First-principles data

LaAg₆Al₂ in #123
functional: DFT-r2SCAN
absorption of a small sphere in water (400 to 700 nm): 26 μm²/μm³
absorption of a small sphere in water (700 to 1350 nm): 3.8 μm²/μm³

In₃SeS₃ in #217
functional: DFT-r2SCAN
interband ε2 (0.5 eV): 12
interband ε2 (0.75 eV): 4.8
interband ε2 (1 eV): 1.4
interband ε2 (1.25 eV): 0.71
interband ε2 (1.5 eV): 0.55
interband ε2 (2 eV): 0.61

AgCuS₂ in #47
functional: DFT-HSE06
calculated band gap: 0.0 eV

Ca₂Ag₃GaAl₄ in #115
functional: DFT-r2SCAN
width of hyperbolic range: 0.00 eV
mean interband ε2 from 800 to 2500 nm: 30